First-principles data

m-hafnium(IV) oxide, v_Hf center, charge -3, spin 1/2, about C1 symmetry, nucleus: Hf with 7 O at 2.03 to 2.28 Å, 2.05 Å from the atom with the most spin | PBEsol on HSE06 geometries (remark: this charge is never the stable one; the isotropic part lacks core polarization) | isotropic ¹⁷⁷Hf hyperfine coupling a: -15.2 MHz | axial ¹⁷⁷Hf hyperfine coupling b (A∥ = a + 2b): 1.69 MHz